According to DFT-r2SCAN, Pd replacing Ir (site 3 of 3) in La₂ScIr₄Ga₃ (C222) (1 out of 12) has a lattice constant a of 6.020 Å, a lattice constant b of 6.018 Å, a lattice constant c of 10.83 Å, a mean distance from the doped site to its 5 nearest neighbours of 2.685 Å and a change in volume per atom of 0.472 %. At the DFT-r2SCAN level, NbVMoSi (Ama2) shows a transverse speed of sound in a polycrystal of 3.946 km/s and an elastic Debye temperature of 534.7 K. According to DFT-PBEsol, Pt replacing Ni in MgNi₂P₂ (I4/mmm) (1 out of 10) has a density of states within about 0.4 eV of the Fermi level of 0.407 states/eV per atom. At the DFT-HSE06 level, the Hg₃STe₂ (100) surface (I4̄m2) (film 4.5 angstroms in thickness) shows an ionization potential of 5.48 eV. At the HSEsol level, the Y₂PdGe (001) surface (P2₁/m) (film 14.5 angstroms in thickness) shows a calculated band gap of 0.00 eV. According to DFT-HSE06, Fe replacing Si in Cu₂SiS₃ (Cmc2₁) (1 out of 6) has a calculated widest gap near the Fermi level of 1.182 eV, a calculated gap between filled and empty levels of 0.000 eV, a net spin moment of the cell of 4 μB and a largest spin moment on one atom of 3.729 μB. In the lab, undoped Cu2SiS3 (phase not stated) shows a band gap of 2.56 eV. According to mTASK, TeP2O6F2 (P-3) has a hole mass (harmonic mean over directions) of 2.812 m_e. At the r²SCAN+D3(BJ) level, Ge replacing As in Ga₄P₃As (P222₁) (1 out of 4) (remark: doubtful: it includes the strain energy of another functional's geometry) shows a substitution energy of 1.57 eV. At the DFT-HSE06 level, ScAuAl (P6̄2c) shows a density of states within about 0.4 eV of the Fermi level of 0.338 states/eV per atom. At the DFT-PBEsol level, the AgHS (110) surface (Ama2) (film 8.6 angstroms in thickness) shows an electron affinity of 3.74 eV. At the DFT-r2SCAN level, the (111) surface of Ni6BSn2 (Fm-3m) (17.4 Å film) shows a work function of 4.82 eV. According to DFT-PBEsol, a neutral K interstitial in KSe (P6̄2m) (36-atom host supercell) (remark: doubtful: the moment doesn't fit the electron count, so bands are partly filled on this k-mesh) has a net spin moment of the cell of 0.746 μB and a largest spin moment on one atom of 0.041 μB. According to DFT-HSE06, a neutral Hg vacancy in HgZn2STe2 (P3m1) (24-atom cell) has a calculated widest gap near the Fermi level of 0.816 eV and a calculated gap between filled and empty levels of 0.000 eV. At the DFT-r2SCAN level, orthorhombic CaVO3 (Pnma) shows a density of states within about 0.4 eV of the Fermi level of 0.369 states/eV per atom. According to DFT-PBEsol, Pt replacing Al (site 4 of 4) in kyanite (Al₂SiO₅) (1 out of 8) (remark: doubtful) has a calculated widest gap near the Fermi level of 1.301 eV. As measured, undoped Al2SiO5 (kyanite, P-1) has a band gap of 9.4 eV (300 K, normal-incidence specular reflectance). According to DFT (LDA), the (100) surface of GaAlAs2 (Imm2) (7.4 Å film) (remark: doubtful: it includes the strain energy of another functional's geometry) has a surface energy of 0.66 J/m². At the DFT-PBEsol level, Ti₅Mn₃In (Imm2) shows a volume of 14.5 Å³ per atom. According to TASK, the Ni₃Si (100) surface (I4/mmm) (film 3.5 angstroms in thickness) has a work function of 4.24 eV. At the DFT-PBEsol level, N substituting for O (site 3 of 4) in Be2La2O5 (C2/c) (1 in 20) shows a net spin moment of the cell of 1 μB and a largest spin moment on one atom of 0.467 μB. At the mTASK level, the LaYAu₄ (110) surface (P4/mmm) (film 10.6 angstroms in thickness) shows a density of states within about 0.2 eV of the Fermi level of 0.414 states/eV per atom. At the HISS level, a 2D sheet of SiSSe (P2₁/c) (3 ML) (remark: doubtful: the cell may not be fully relaxed) shows an electron affinity of 2.92 eV. According to DFT-HSE06, a neutral Ag-site vacancy in Rh₂AgZn₃ (Cmmm) (pure-element reservoirs, 24-atom supercell) (remark: doubtful: it includes the strain energy of another functional's geometry) has a formation energy of 0.40 eV. At the DFT-r2SCAN level, a neutral Au-site vacancy in Fr₄AuCl₃ (Cmmm) (32-atom host supercell) shows a mean outward shift of the defect site's first shell of neighbours of -0.004 Å and a largest shift of a host atom of 0.007 Å. At the PET-MAD-S 1.6 (machine-learned potential) level, Zr₄Pd₃PtSnGeSi₂ (Cm) shows a highest zone-centre vibration of the computed cell of 297.3 cm⁻¹ and an energy of mixing from Zr4Pt4SnGeSi2 and Zr4Pd4SnGeSi2 in the Pm structure of 5.164 meV/atom.